amorphous SiO2 with 4.1 OH per nm², reaction OH* + HexSH → C6H13S* + H2O (HexSH = hexanethiol), 1.45 nm² cell by rev-vdW-DF2//r²SCAN+rVV10 (remark: r2SCAN+rVV10 missed its lab check on barriers; one patch of a glass that a learned potential made; the slab has a lower form) -> transition-state energy relative to the adsorbed state 1.42 eV, transition-state energy referenced to the reactants at infinite separation 0.43 eV
H-terminated Si(100)-(2×1), one H per dimer atom, etch step (*Si)2(*SiH)SiH + HF(g) + H2O(g) → (*Si)2(*SiH)SiF + H2(g) + H2O(g) (HF replacing H, with H2O as the proton's relay), 1.18 nm² supercell by ωB97M-V//r²SCAN+rVV10 (remark: r2SCAN+rVV10 missed its lab check on barriers) -> intrinsic barrier from the adsorbed state 1.37 eV, energy of the TS referenced to the separated reactants 0.65 eV, reverse barrier from the adsorbed products 2.03 eV, overall activation barrier including product desorption (maximum energy increase from any state to a subsequent one) 1.37 eV